[MACE-MPA-0 (machine-learned potential)] YScAsSb (R3m): lowest optical-branch frequency at the BZ center (negative for an imaginary mode) = 121.5 cm^-1
[PET-OMAD-S (machine-learned potential)] AlBi2S4Cl (C2/m): lowest optical-branch frequency at the BZ center (negative for an imaginary mode) = 45.00 cm^-1
[PET-OMat-S (machine-learned potential)] ordered Mg0.2Zn0.8S0.8Te0.2 (Imm2): lowest optical-branch frequency at the BZ center (negative for an imaginary mode) = 43.48 cm^-1
[GGA-PBEsol] Ga5CoU (P4/mmm), +2% uniaxial strain along [001]: lowest optical-branch frequency at the BZ center (negative for an imaginary mode) = 105.3 cm^-1